hexagonal Ag3LaNi2 (P6/mmm, #191)
functional: SevenNet-l3i5 (machine-learned potential)
shear modulus (Hill average): 38.45 GPa
Young's modulus (Hill average): 101.1 GPa
elastic constant C11: 137.2 GPa
elastic constant C12: 73.83 GPa
elastic constant C13: 60.60 GPa
elastic constant C33: 152.7 GPa

monoclinic CdMg5Se6 (Cm, #8)
functional: DFT-HSE06
calculated band gap: 3.17 eV

hexagonal ordered V2Si0.5Sn0.5C (P-6m2, #187)
functional: RPA@r²SCAN
formation energy: -0.45 eV/atom

monoclinic Ag2Au3 (C2/m, #12), (001) biaxial strain, ε = +2.4%
functional: DFT-HSE06
calculated band gap: 0.00 eV

orthorhombic O6PbSnTi2 (Amm2, #38), (001) biaxial strain, ε = +1.2%
functional: DFT (LDA)
remark: doubtful: it relaxed to a cell whose proportions differ from the given one's by over 8%
energy relative to the unstrained cell: 1.567 meV/atom
mean in-plane stress, positive in tension: 1.844 GPa

TlHSe (P-1)
functional: rev-vdW-DF2
volume: 26.8 Å³/atom

tetragonal Cl6CsIrRb2 (I4/m, #87)
functional: DFT-HSE06
calculated smallest direct gap: 3.788 eV

hexagonal ScTa3Zr2 (P-62m, #189), in the ScHf3Zr2 lattice
functional: DFT-r2SCAN
resistivity times mean free path, ρλ (along c): 9.142 10⁻¹⁶ Ω m²

orthorhombic BeS4Zn3 (Amm2, #38)
functional: r²SCAN+D3(BJ)
remark: doubtful: it includes the strain energy of another functional's geometry
formation energy: -1.06 eV/atom

Fe6GaGe (P4/mmm)
functional: HISS
net magnetic moment: 2.30 μB/atom

trigonal ordered Zn0.5Hg0.5Se0.5Te0.5 (P3m1, #156), (001) biaxial strain, ε = -1.5%
functional: Stillinger-Weber (force field)
energy relative to the unstrained cell: 3.330 meV/atom
mean in-plane stress, positive in tension: -1.312 GPa

Ba3CuAg2O6 (C2/m)
functional: DFT-r2SCAN
density of states within about 0.4 eV of the Fermi level: 0.194 states/eV per atom
highest zone-centre vibration of the computed cell: 478.4 cm⁻¹
energy of mixing from BaCuO2 and BaAgO2 in the P4/mmm structure: -12.38 meV/atom

tetragonal Ni2PtY3 (P4/mmm, #123)
functional: DFT-PBEsol
remark: without LO-TO splitting
highest zone-center phonon frequency: 190 cm-1

Mg5PdSn (P4/mmm)
functional: PET-OMat-S (machine-learned potential)
bulk modulus: 52 GPa

CaMgSi3 (Pmn21)
functional: PET-MAD-S 1.6 (machine-learned potential)
lowest optical phonon at the zone centre (negative if imaginary): 68.30 cm⁻¹

tetragonal Cu2O4Sc (I41/a, #88)
functional: DFT-PBEsol
volume: 9.8 Å³/atom